First-principles data

harmonic transition-state theory on r2SCAN+rVV10//rev-vdW-DF2 predicts that the loss of one H atom from adsorbed N2H4 to the Ru(0001) surface, leaving NH2NH* and H*, at a NH precoverage of 5.9 per nm² (lateral cell area: 1.02 nm²) (remark: the same calculation in rev-vdW-DF2 missed its lab check on clean surfaces' barriers) has a log10 kf(200 °C) in s⁻¹ of 7.0, a log10 kf(300 °C) in s⁻¹ of 8.1, a log10 kf(400 °C) in s⁻¹ of 8.9 and a log10 of the reverse rate constant in s⁻¹ at 300 °C, per site at unit coverages of 1.9.
harmonic transition-state theory on RPBE//rev-vdW-DF2 gives the reaction PO* → O* + P* on Mo(321) a log10 kf(200 °C) in s⁻¹ of 12.8, a log10 kf(300 °C) in s⁻¹ of 12.8, a log10 kf(400 °C) in s⁻¹ of 12.8 and a log10 of the reverse rate constant in s⁻¹ at 300 °C, per site at unit coverages of 0.6.